At the RPBE on r²SCAN geometries level, Al on Si's site in TiSi2 [Fddd] (remark: not checked against measurements) shows an Al impurity formation energy, referenced to bulk Al and bulk Si of 0.37 eV.
According to DD-PBE0 on r²SCAN geometries, an extra Al atom in amorphous InGaZnO4 (charge +3, Fermi level at mid-gap, mean over cells' lowest sites) (remark: not checked against measurements; a learned potential made the glass) has a solution energy relative to a free aluminum atom of -10.94 eV.
According to r²SCAN+rVV10 on rescaled r²SCAN geometries, vacancy-trapped fluorine in molybdenum [Im-3m] (F next to 5 Mo, including the vacancy's formation, F taken from F2 gas) (remark: not checked against measurements) has an E_sol (no ZPE) of 1.07 eV and a heat of solution with the ZPE correction calculated in r2SCAN of 1.08 eV.
According to optB86b-vdW on r²SCAN geometries, Si-site Ni in tungsten disilicide [I4/mmm] (rich limits set by the pure elements or spontaneous vacancies, ignoring other compounds) (remark: not checked against measurements; may not be converged with the cell's size) has a defect formation energy of dissolved Ni, W-rich chemical potentials, bulk Ni reference of 0.55 eV and a defect formation energy of dissolved Ni, Si-rich chemical potentials, bulk Ni reference of 1.01 eV.
At the HSE06 on r²SCAN geometries level, an extra Li atom in hydrogenated amorphous silicon carbonitride (SiCN:H) with 21% H (charge +1, Fermi level at mid-gap, mean over cells' lowest sites) (remark: not checked against measurements; the glass is a bond-switching model; the guest binds to a flaw of the glass in some cells; the glass settled further in some cells) shows a solution energy relative to a free lithium atom of -2.83 eV.
At the PBEsol on r²SCAN geometries level, an Re atom inserted into amorphous TiN (relaxed from the largest voids, mean over sites) (remark: not checked against measurements; a learned potential made the glass; the glass settled further at some sites) shows an E_sol vs. bulk Re of 1.11 eV.
According to PBEsol on r²SCAN geometries, substitutional Ti in ruthenium [P63/mmc] (remark: not checked against measurements) has an impurity formation energy of Ti with μ_Ti = E_bulk(Ti) of -1.06 eV.
At the DD-PBE0 on r²SCAN geometries level, a single Ru impurity in carbon-doped silicon oxide (SiCOH) with 25% CH2 bridging (charge -1, Fermi level at mid-gap, mean over cells' lowest sites) (remark: not checked against measurements; the glass is a bond-switching model) shows a solution energy relative to a free ruthenium atom of 0.94 eV.
At the optB86b-vdW on r²SCAN geometries level, N-site Sn in TiAlN2 [I41/amd] (an ordered alloy) (remark: not checked against measurements) shows a heat of solution of tin (references: bulk Sn, N2) of 13.22 eV.
According to PBEsol on r²SCAN geometries, Al-site Mn in titanium trialuminide [I4/mmm] (the lowest of the inequivalent sites) (remark: not checked against measurements) has a Mn impurity formation energy, referenced to bulk Mn and bulk Al of 1.16 eV.
According to r²SCAN on r²SCAN+rVV10 geometries, one H2O molecule in Al2O3 (amorphous) (at one cell's lowest site, centred 2.1 Å from the nearest atom of the undisturbed glass, closest contact H to O 1.37 Å) (remark: not checked against measurements; a learned potential made the glass; for the intact gas, which may also react with the glass) has a solution energy (relative to the free gas, negative if bound) of -0.48 eV.
According to PBEsol on rescaled r²SCAN geometries, the H interstitial in Ti2AlC [P63/mmc] (most stable site, H taken from H2 gas) (remark: not checked against measurements) has an E_sol (no ZPE) of -0.45 eV and a heat of solution with the ZPE correction calculated in r2SCAN of -0.34 eV.
At the DFT-r2SCAN level, Ta-site Ru in tantalum nitride [P-6m2] (remark: not checked against measurements) shows a Ru impurity formation energy, referenced to bulk Ru and bulk Ta of 3.95 eV.
According to HSE06 on r²SCAN geometries, an extra zinc atom in amorphous hydrogenated silicon carbide (a-SiC:H) with H content of 42% (charge 0, mean over cells' lowest sites) (remark: not checked against measurements; the glass is a bond-switching model) has a solution energy relative to a free zinc atom of 0.19 eV.
At the PBE0-D3(BJ) on r²SCAN+rVV10 geometries level, one HF molecule in amorphous SiOC (9 at.% C, no H, modeled as Si42C10O64) (at one cell's lowest site, centred 2.51 Å from the nearest atom of the undisturbed glass, closest contact H to O 1.59 Å) (remark: not checked against measurements; the glass is a bond-switching model; for the intact gas, which may also react with the glass) shows a solution energy (relative to the free gas, negative if bound) of -0.52 eV.
According to rev-vdW-DF2 on r²SCAN+rVV10 geometries, one Ne atom in organosilicate glass (SiCOH) with 25% of its bridges as Si-CH2-Si (Si32C16O48H32 model) (at one cell's lowest site, centred 2.75 Å from the nearest atom of the undisturbed glass, closest contact Ne to H 2.76 Å) (remark: not checked against measurements; the glass is a bond-switching model) has a solution energy (relative to the free gas, negative if bound) of -0.07 eV.